First-principles data

[hybrid DFT (HSE06)] Mg₂ZnTe₃ (magnesium zinc telluride) in #9, substitutional F impurity at the Te site, Wyck. 4a, frac. coords. 0.38 0.08 0.14: transition level (+1/-1) above E_v = 1.95 eV, transition level (+1/-1) below E_c = 0.98 eV
[r2SCAN+rVV10 with HSE06 band edges] Mg₄Se₃S in #31, native Mg interstitial (remark: further charges may be stable): no. of unpaired e⁻ (charge +2) = 0.00, no. of unpaired e⁻ (charge +1) = 1
[hybrid DFT (HSE06)] alpha-alumina, substitutional F impurity at the O site adjacent to a substitutional Cl impurity at the O site: pairing energy (E_F at midgap, positive if bound) = -0.18 eV, pairing energy (neutral pair from neutral constituents, positive if bound) = 2.36 eV
[DFT (r2SCAN)] Nb₀.₅W₀.₅B in #63, random alloy: alloy mixing energy E_mix = -21.6 meV per atom, interaction parameter of mixing Ω_mix = -0.173 eV per shared site, density ρ = 11.44 g cm⁻³, relative volume deviation from Vegard's law = -0.5 %
[r2SCAN with HSE06 band edges] Sr2Al6O11 in Pnnm, Si on Al's site, site 8h at 0.12 0.29 0.21: no. of unpaired e⁻ (charge +1) = 0.00, no. of unpaired e⁻ (charge 0) = 1, no. of unpaired e⁻ (charge -1) = 0.00
[DFT (r2SCAN)] HoTeO₃Cl in #62, (101) slab, outermost layer O, subsurface Te and Cl, from the bulk band edges (remark: 4f levels left out): electron affinity (EA) = 3.2 eV
[hybrid DFT (HSE06)] Si2N2O in Cmc21, N on O's site next to O on N's site (remark: shallow levels aren't counted): highest stable charge state = 1 e, lowest stable q = -2 e
[DFT (r2SCAN)] Ca₃NbN₃ (calcium niobium nitride) in #63, Ca and Nb on each other's sites, charge: 0: swap energy ΔE_swap for two nearby atoms = 3.05 eV
[DFT (r2SCAN)] Ba₃Pt₄Al₄ intermetallic in #63, (100) slab, outermost layer Ba, subsurface Pt: E_vac − E_F = 2.0 eV
[DFT (r2SCAN)] BaPtZnSn2 in P4/nmm, (001) surface, ending in half a plane of Ba over Pt: E_vac − E_F = 1.9 eV
[r2SCAN with HSE06 band edges] MgSnP2 in I-42d, Sn on P's site: donor level (+1/0) above E_v = 0.44 eV, donor level (+1/0) below E_c = 1.66 eV, acceptor level (0/-1) above E_v = 1.28 eV, acceptor level (0/-1) below E_c = 0.81 eV
[r2SCAN with HSE06 band edges] Y₃GaS₆ (yttrium gallium sulfide) in #36, missing S atom, Wyckoff position 8b at (0.16, 0.03, 0.29), most favourable chemical potential limit for the defect (remark: further charges may be stable): ΔE_f(q = +2) with the Fermi energy at the VBM = -1.95 eV, ΔE_f(q = +1) with the Fermi energy at the VBM = 0.50 eV, ΔE_f(q = 0) with the Fermi energy at the VBM = 3.31 eV
[r2SCAN+U] CaVO₂ (calcium vanadium oxide) in #166, (213̄4) slab, outermost layer CaVO₂, subsurface CaVO₂: local magnetic moment of the topmost V atoms = 1.97 Bohr magnetons
[r2SCAN+rVV10 with HSE06 band edges] 1T-hafnium disulfide, substitutional Al impurity at the Hf site (remark: further charges may be stable): acceptor level (0/-1) above E_v = 0.19 eV, acceptor level (0/-1) below E_c = 1.67 eV
[DFT (r2SCAN)] Sc₃C₄ (scandium carbide) in #128, (100) slab, outermost layer Sc (out of Sc₃C₃), subsurface C (out of ScC₃), 2 Sc, ScC₂ (out of ScC₃), 2 C, Sc₂C₃ (out of Sc₃C₃), Sc₃C₄ and Sc₃C₃: E_vac − E_F = 3.3 eV
[r2SCAN+rVV10] KN₃H₈ in #20, (010) slab, outermost layer 2 H, subsurface 2 N: H surface-atom displacement along the outward normal, referenced to the slab center = 0.01 angstrom